Al8 As1 Sb7 [Fmm2, orthorhombic] / DFT (r2SCAN) / bulk modulus B 58 GPa
Mg1 Ni1 O2 [Pmmm, orthorhombic] / DFT-PBEsol / bulk modulus B 189 GPa
Cd1 Se4 Zn3 [I-42m, tetragonal] / optB88-vdW / bulk modulus B 56 GPa
Ag2 Mg1 S3 Se1 Zr1 [Pm, monoclinic] / DFT (r2SCAN) / bulk modulus B 45 GPa
Ca1 Co1 Ni1 Si2 [I-4m2, tetragonal] / PET-OMat-S (machine-learned potential) / bulk modulus B 104 GPa
Ga2 Pt2 Sc1 Sr1 [P-3m1, trigonal] / DFT-PBEsol / bulk modulus B 86 GPa
As1 Lu2 Te1 [P-6m2, hexagonal] / PET-OMAD-S (machine-learned potential) / bulk modulus B 60 GPa
K3BrI2 [Imm2] / PET-OMat-S (machine-learned potential) / bulk modulus B 8 GPa
YPd2Sb [P63/mmc] / PET-OMat-S (machine-learned potential) / bulk modulus B 100 GPa
F4 Si1 [I-43m, cubic] / rVV10 / bulk modulus B 12 GPa
Hf3PdCoNiAl3 [P-6] / PET-OMat-S (machine-learned potential) / bulk modulus B 137 GPa
Cr3Ni [Cmmm] / SevenNet-0 (machine-learned potential) (remark: doubtful: it relaxed to a cell whose proportions differ from the given one's by over 8%) / bulk modulus B 218 GPa
InGaWO6 [P-31c] / DFT (r2SCAN) / bulk modulus B 181 GPa
Cu1 Fe3 Ni7 Pt1 [Pmmm, orthorhombic] / DFT-PBEsol / bulk modulus B 222 GPa
AuPbSb [F-43m], on the lattice of AuSnSb / DFT (r2SCAN) / bulk modulus B 88 GPa
Pu [I4/mmm, tetragonal] / DFT-PBEsol / bulk modulus B 55 GPa; vs measured: Pu (P21/m): bulk modulus = 54 GPa (298 K, isothermal)
Ca3 Po4 Sr1 [Pm-3m, cubic] / DFT-PBEsol / bulk modulus B 35 GPa
Ni2 W1 [C2/m, monoclinic] / hybrid DFT (HSE06) / bulk modulus B 267 GPa
B3 Ba2 N6 Na1 Sr2 [Fmmm, orthorhombic] / SevenNet-l3i5 (machine-learned potential) / bulk modulus B 68 GPa
Ge1 Ru1 Ta1 [P-6m2, hexagonal] / DFT-PBEsol / bulk modulus B 239 GPa
Hg1 N2 V3 [P6₃/mmc, hexagonal] / SevenNet-0 (machine-learned potential) / bulk modulus B 175 GPa
Pd2GeSi [Pmc21] / MACE-MPA-0 (machine-learned potential) / bulk modulus B 123 GPa
Li7 Rh1 [Fm-3m, cubic] / MACE-MPA-0 (machine-learned potential) / bulk modulus B 28 GPa
Al1 Mn2 [I4/mmm, tetragonal] / optPBE-vdW / bulk modulus B 203 GPa
FeCoIn [P3m1] / PET-OMat-S (machine-learned potential) / bulk modulus B 122 GPa
SiBr3 [R-3], on the lattice of SiI3 / vdW-DF2 / bulk modulus B 1 GPa
Al3 Ti5 [Cmmm, orthorhombic] / EAM (force field) / bulk modulus B 77 GPa
Ag1 Pd1 Sn1 [F-43m, cubic], lattice fixed to that of AgAuSn / DFT (LDA) / bulk modulus B 74 GPa
Fe6 In1 Sb1 [P4/mmm, tetragonal] / PET-OMat-S (machine-learned potential) / bulk modulus B 118 GPa
Ge1 Si1 Sr2 Zn2 [P-6m2, hexagonal] / PET-OMat-S (machine-learned potential) / bulk modulus B 45 GPa
Co2 Y3 Zn1 [P4/mmm, tetragonal] / DFT (r2SCAN) / bulk modulus B 69 GPa
Ca6 Fe2 O1 [Fm-3m, cubic] / PET-OMat-S (machine-learned potential) / bulk modulus B 24 GPa